{"formula": "orthorhombic GaAl2P3 (gallium aluminum phosphide)", "sg": "Imm2", "case": "under biaxial strain of +1% in the (001) plane", "xc": "AM05", "calculated Eg^dir [eV]": 1.869}
{"formula": "Cd2GeSiSb4", "sg": "I-4", "xc": "HSE", "calculated Eg^dir [eV]": 0.470, "hole effective mass (harmonic mean over directions) [mₑ]": 0.072}
{"formula": "monoclinic Li2Zn2AsP", "sg": "Cm", "case": "uniaxial strain ε = -1.2% along [100]", "xc": "r²SCANh", "calculated Eg^dir [eV]": 1.786}
{"formula": "tetragonal CuCd2GaS4 (copper cadmium gallium sulfide)", "sg": "I-4", "case": "in the CuHg2GaS4 lattice", "xc": "HISS", "calculated Eg^dir [eV]": 2.440}
{"formula": "tetragonal MgCd2HgS4 (magnesium cadmium mercury sulfide)", "sg": "I-42m", "case": "under biaxial strain of -0.5% in the (001) plane", "xc": "r²SCAN+D4", "calculated Eg^dir [eV]": 1.633}
{"formula": "monoclinic MgCd3SeSTe2", "sg": "Pm", "xc": "HSE", "calculated Eg^dir [eV]": 1.621}
{"formula": "rhombohedral GaAl4P2As3", "sg": "R3m", "xc": "HSE", "calculated Eg^dir [eV]": 2.402, "hole effective mass (harmonic mean over directions) [mₑ]": 0.265}
{"formula": "cubic ordered Sc0.75Al0.25N", "sg": "Pm-3m", "case": "under 15 GPa pressure", "xc": "QSGW", "calculated Eg^dir [eV]": 1.359}
{"formula": "B5N2As3", "sg": "Imm2", "xc": "HSE", "calculated Eg^dir [eV]": 0.816}
{"formula": "rhombohedral Al4C3", "sg": "R-3m", "case": "+1.8% shear strain between [0001] and [11-20]", "xc": "HSE", "calculated Eg^dir [eV]": 2.872, "energy difference ΔE with respect to the unstrained lattice [meV/atom]": 1.345, "stress in shear [GPa]": 2.090}
{"formula": "ZrSi2O6", "sg": "P-31m", "case": "on the lattice of ZrGe2O6", "xc": "revPBE0", "calculated Eg^dir [eV]": 5.856}
{"formula": "GaAlAsSb", "sg": "P3m1", "case": "-3.6% biaxial strain in the (0001) plane", "xc": "Hartree-Fock", "calculated Eg^dir [eV]": 6.438}